DFT results

Formula; Space group; System; Method; Remark; Result
triclinic LaY3Cu4S4Te4; #1; -; PBEsol; -; formation energy -1.25 eV per atom
Sc4SSe5; C2/m; neutral Sc vacancy (next to 1 S and 5 Se), 30-atom cell, from the pure elements; HSE06; doubtful: it includes the strain energy of another functional's geometry; formation energy 6.38 eV